{"compound": "rhombohedral AlBAs₂(112̄0) surface", "space_group": "R3m", "system": "t_film = 9.3 Å", "method": "r²SCAN", "electron affinity (EA) [eV]": 4.47}
{"compound": "InGaPAs", "space_group": "R3m", "system": "(11-20) surface, 8.1 Å film", "method": "r²SCAN", "electron affinity (EA) [eV]": 3.87}
{"compound": "α-cristobalite silicon dioxide(001) surface", "space_group": "P4₁2₁2", "system": "t_film = 7.0 Å", "expt.": "SiO2 (amorphous): electron affinity 0.9 eV (298 K)", "method": "PBE+D3", "electron affinity (EA) [eV]": 4.45}
{"compound": "zinc blende Si₀.₅Ge₀.₅(110) surface", "system": "hydrogen-terminated film, 5.9 Å thick", "method": "PBE", "electron affinity (EA) [eV]": 3.13}
{"compound": "cadmium sulphide", "system": "slab model of the (112̄0) surface, ≈8-Å-thick layer", "method": "BLYP", "electron affinity (EA) [eV]": 3.87}
{"compound": "monoclinic Mg₃Zn₂HgO₆(100) surface", "space_group": "C2", "system": "t_film = 9.8 Å", "method": "PBEsol", "electron affinity (EA) [eV]": 4.61}
{"compound": "Ga4PAs3", "space_group": "R3m", "system": "(11-20) surface, 8.0 Å film", "method": "PBEsol", "electron affinity (EA) [eV]": 3.87}
{"compound": "rhombohedral BAlAsSb(112̄0) surface", "space_group": "R3m", "system": "t_film = 5.8 Å", "method": "r²SCAN", "electron affinity (EA) [eV]": 4.22}
{"compound": "orthorhombic calcium fluoride(010) surface", "space_group": "Pmc2₁", "system": "t_film = 8.3 Å", "method": "PBEsol", "electron affinity (EA) [eV]": 2.02}
{"compound": "hexagonal YTeCl(112̄0) surface", "space_group": "P6₃mc", "system": "t_film = 4.2 Å", "method": "r²SCAN", "electron affinity (EA) [eV]": 3.63}
{"compound": "trigonal Al₂NP(112̄0) surface", "space_group": "P3m1", "system": "t_film = 6.9 Å", "method": "PBE", "electron affinity (EA) [eV]": 3.92}
{"compound": "tetragonal BiOCl", "space_group": "P4/nmm", "system": "sheet, 1 layer", "method": "PBEsol+D3(BJ)", "electron affinity (EA) [eV]": 4.78}
{"compound": "wurtzite AlN", "space_group": "P63mc", "system": "(10-10) surface, 8.1 Å film", "expt.": "AlN (P63mc): electron affinity 1.9 eV", "method": "LDA", "electron affinity (EA) [eV]": 3.23}
{"compound": "GaAlAs2", "space_group": "Cm", "system": "(010) surface, 10.1 Å film", "method": "HSE06@PBE", "electron affinity (EA) [eV]": 4.15}
{"compound": "trigonal ordered Al₀.₅Ga₀.₅P(112̄0) surface", "space_group": "P3m1", "system": "t_film = 9.7 Å", "method": "LDA", "electron affinity (EA) [eV]": 4.20}
{"compound": "zinc-blende GaN", "space_group": "F-43m", "system": "(110) surface, 9.6 Å film", "expt.": "GaN (wurtzite, P63mc): electron affinity 4.1 eV (298 K)", "method": "BLYP", "electron affinity (EA) [eV]": 4.21}
{"compound": "alpha-tin(001) surface", "space_group": "Fd3̄m", "system": "hydrogen-terminated film, 16.4 Å thick", "method": "PBE+D3(BJ)", "electron affinity (EA) [eV]": 4.18}
{"compound": "CrMn₂O₆", "system": "2D sheet", "method": "PBE", "electron affinity (EA) [eV]": 7.19}
{"compound": "rhombohedral CdInAlS₄", "space_group": "R3m", "system": "2D sheet, 1 ML", "method": "r2SCAN+D3(BJ)", "remark": "doubtful", "electron affinity (EA) [eV]": 3.88}
{"compound": "2H-tungsten telluride", "space_group": "P6₃/mmc", "system": "2D sheet, 2L", "method": "optB86b-vdW", "electron affinity (EA) [eV]": 3.80}
{"compound": "gadolinia", "system": "slab model of the (0001) surface, approx. thickness 12 Å, S instead of the outermost O", "method": "PBEsol", "electron affinity (EA) [eV]": 5.60}
{"compound": "rhombohedral In₅P₂AsSb₂(112̄0) surface", "space_group": "R3m", "system": "t_film = 8.7 Å", "method": "PBEsol+D3(BJ)", "electron affinity (EA) [eV]": 3.84}
{"compound": "tetragonal CuBiOTe(100) surface", "space_group": "P4/nmm", "system": "t_film = 8.0 Å", "method": "PBE+rVV10L", "electron affinity (EA) [eV]": 3.70}
{"compound": "orthorhombic RbO(010) surface", "space_group": "Immm", "system": "t_film = 11.9 Å", "method": "LAK", "electron affinity (EA) [eV]": 1.23}
{"compound": "rhombohedral SnSb₂S₂Te₂", "space_group": "R3m", "system": "2D sheet, 1 ML", "method": "optB88-vdW", "remark": "doubtful", "electron affinity (EA) [eV]": 3.47}
{"compound": "rhombohedral ordered In₀.₅Ga₀.₅S", "space_group": "R3m", "system": "2D sheet, 1 ML", "method": "PBE+D3(BJ)", "remark": "doubtful", "electron affinity (EA) [eV]": 4.24}
{"compound": "rhombohedral Sc₂Se₂Te", "space_group": "R3̄m", "system": "2D sheet, 2L", "method": "HSE06", "electron affinity (EA) [eV]": 4.42}
{"compound": "wurtzite cadmium(II) oxide(112̄0) surface", "system": "t_film = 3.6 Å", "method": "PBEsol", "electron affinity (EA) [eV]": 4.53}
{"compound": "monoclinic Sb₄S₃SeTe₂", "space_group": "Pm", "system": "2D sheet, 1 ML", "method": "r2SCAN+D4", "remark": "doubtful", "electron affinity (EA) [eV]": 4.38}
{"compound": "SnHgSe2", "space_group": "Cm", "system": "sheet, 1 layer", "method": "PBE+D3(BJ)", "electron affinity (EA) [eV]": 4.26}
{"compound": "ordered HfSe₀.₅S₁.₅", "system": "2D sheet", "method": "optB88-vdW", "remark": "doubtful", "electron affinity (EA) [eV]": 5.34}
{"compound": "diamond cubic Si", "space_group": "Fd-3m", "system": "(001) surface, 12.3 Å film, hydrogen-capped", "method": "SCAN", "electron affinity (EA) [eV]": 3.83}